| Formula | System | Method | Remark | Interaction energy at a separation of 1.6 Å [eV] | Interaction energy at a separation of 1.8 Å [eV] | Interaction energy at a separation of 2 Å [eV] | Interaction energy at a separation of 2.2 Å [eV] |
|---|---|---|---|---|---|---|---|
| neutral Mg atom interacting with a neutral Ni atom in vacuum | ΔE = E$_{pair}$ − ΣE_atom, lowest electronic state identified | scalar-relativistic r2SCAN | not checked against measurements | 3.007 | 0.879 | -0.417 | -0.957 |